Computed values

rev-vdW-DF2 gives CCH2CH2CHCCH2CHC adsorbed on Ir(211) a shortest C-Ir distance (adsorbate C, surface Ir) of 2.00 Å and a max. C-C bond length (adsorbate) of 1.54 Å.